Calculated properties

Crystal; System; Theory; Remark; Wall width 2ξ of a tanh profile [Å]
(110) 180° DW in the tetragonal phase of PbTiO3; with a and b clamped to SrTiO3; PBEsol; the same calculation in r2SCAN+rVV10 missed its lab check; 2.9
180° domain wall lying on (10-10) in R3c LiTaO3; X-oriented 180° domain wall, biaxially strained by +2% transverse to the polar axis; r2SCAN; -; 2.6